Calculated properties

crystal	space group	case	theory	result
ReAg2Cl6	R-3	sheet, 2 layers	PBE	conduction band minimum below the vacuum level 5.34 eV
WSeTe	P-6m2, no. 187	point defect Mo_W (next to 6 Te), on 1 of 8 sublattice sites	PBE+D3(BJ)	a-axis length 3.379 Å; cell parameter along the c axis 13.25 Å; avg. dopant–NN distance (6 neighbors) 2.696 Å; relative change in mean atomic volume -0.054 %
intermetallic AuCuSnBi (11-20) surface	P3m1, no. 156	6.7 Å slab	PET-OMat-S (machine-learned potential)	specific surface energy 0.53 J m-2
intermetallic Ca₆Cu₃Al₁₉Sn₂	P2, no. 3	distant dopant pair	MACE-MPA-0 (machine-learned potential)	defect–defect interaction energy (negative if attractive) 0.342 eV